formula; symmetry; system; method; remark; result; expt.
CdNbI4; C2/m, #12; -; LDA; -; density of states within about 0.2 eV of the Fermi level 0.748 states/eV per atom; -
B19 PtV; -; +4.5% [001] uniaxial strain; v2-sregTM; -; "density of states within about 0.2 eV of the Fermi level 1.079 states/eV per atom; mean Fermi velocity 3.029 10⁵ m/s"; -
AlHfSe; P4/nmm, #129; -; optB88-vdW; -; density of states within about 0.2 eV of the Fermi level 0.464 states/eV per atom; -
NbWGe2Si2; P4mm; -; revTPSS; -; density of states within about 0.2 eV of the Fermi level 0.255 states/eV per atom; -
HfZr2VN4; Pmmm; on the lattice of HfZr2TiN4; r2SCAN; -; "density of states within about 0.2 eV of the Fermi level 0.260 states/eV per atom; spin polarisation near the Fermi level -5.32 %; largest spin moment on one atom 2.071 μB"; -
PdTe5; P2/m, #10; [100], [010] shear strain component = +5.4%; HISS; -; "density of states within about 0.2 eV of the Fermi level 0.253 states/eV per atom; energy relative to the unstrained cell 6.692 meV/atom; shear stress 1.474 GPa"; -
CuAl2-type FeGe2; -; -; HSEsol; -; "density of states within about 0.2 eV of the Fermi level 0.209 states/eV per atom; spin polarisation near the Fermi level 53.98 %; largest spin moment on one atom 2.535 μB"; ordered moment 1 μB (for Fe, 4.2 K, approximate)
InSc2YN; P4/mmm, #123; +0.75% [110] uniaxial strain; LDA; -; "density of states within about 0.2 eV of the Fermi level 0.437 states/eV per atom; energy relative to the unstrained cell 0.700 meV/atom; uniaxial stress, positive in tension 1.711 GPa"; -
Al2NiIr2FeTi2; P-4m2, #115; -; HSEsol; -; density of states within about 0.2 eV of the Fermi level 0.250 states/eV per atom; -
CdMnSe2; R-3m, #166; at the lattice parameters of MnHgSe2; optPBE-vdW; -; "density of states within about 0.2 eV of the Fermi level 0.455 states/eV per atom; mean Fermi velocity 2.880 10⁵ m/s; spin polarisation near the Fermi level -30.65 %; largest spin moment on one atom 2.966 μB"; -
BaTeSe2; P4mm, #99; +2% equibiaxial strain in (001), other strain components zero; LAK; doubtful: the k-points may have missed a band edge, or a crossing of bands; density of states within about 0.2 eV of the Fermi level 0.049 states/eV per atom; -
Ni6SiAs; P4/mmm; -; optB86b-vdW; doubtful: the average over energy may be far from the value at the Fermi level itself, and can even change the other way; density of states within about 0.2 eV of the Fermi level 0.624 states/eV per atom; -
NiWTa2; P4/mmm, #123; -; HSE06; -; "density of states within about 0.2 eV of the Fermi level 0.617 states/eV per atom; mean Fermi velocity 3.917 10⁵ m/s"; -
RuV2Ti; Immm, #71; -; PBEsol; -; "density of states within about 0.2 eV of the Fermi level 0.651 states/eV per atom; mean Fermi velocity 4.419 10⁵ m/s; shear modulus (Hill average) 100.4 GPa; Young's modulus (Hill average) 260.5 GPa; Drude plasma energy (mean over directions) 5.454 eV; resistivity times mean free path, ρλ (mean over directions) 8.638 10⁻¹⁶ Ω m²"; -
InLi2CaS4; I-42m, #121; -; PBEsol; -; density of states within about 0.2 eV of the Fermi level 0.866 states/eV per atom; -
AlWMo; Cmcm, #63; -; HSE06; -; density of states within about 0.2 eV of the Fermi level 0.392 states/eV per atom; -
Cu3Mg2P; R-3m, #166; -; HISS; -; density of states within about 0.2 eV of the Fermi level 0.225 states/eV per atom; -
Pt2LuSi2; I4/mmm, #139; at the lattice parameters of LuCr2Si2; BLYP; -; density of states within about 0.2 eV of the Fermi level 0.384 states/eV per atom; -
VTi2Si3; Amm2, #38; +1.6% (100) biaxial strain; PBEsol; -; "density of states within about 0.2 eV of the Fermi level 0.688 states/eV per atom; energy relative to the unstrained cell 4.155 meV/atom; mean in-plane stress, positive in tension 2.809 GPa"; -
GaHf2Si3; R-3m, #166; -; MS2; -; density of states within about 0.2 eV of the Fermi level 0.482 states/eV per atom; -
V3ZrC4; Pm-3m, #221; at the lattice parameters of ZrTa3C4; HSE06; -; density of states within about 0.2 eV of the Fermi level 0.469 states/eV per atom; -
Cu3AsSe3S; R3m, #160; under an applied pressure of 2 GPa; HSE12s; -; density of states within about 0.2 eV of the Fermi level 0.106 states/eV per atom; -
CuBa2O2F2; I4/mmm, #139; [110], [001] shear strain component = +3.6%; HSE06; -; "density of states within about 0.2 eV of the Fermi level 0.085 states/eV per atom; energy relative to the unstrained cell 1.682 meV/atom; shear stress 0.935 GPa"; -
CuRhZrSc; F-43m, #216; -; r2SCAN; -; "density of states within about 0.2 eV of the Fermi level 0.690 states/eV per atom; mean Fermi velocity 4.272 10⁵ m/s"; -